DFT results

Task: estimate the r2SCANh, of the electrons alone, at long wavelengths result for Tl4ZrTi2O8 (thallium zirconium titanium oxide) (C2/m, No. 12).
Answer: birefringence 0.132 and refractive index 2.151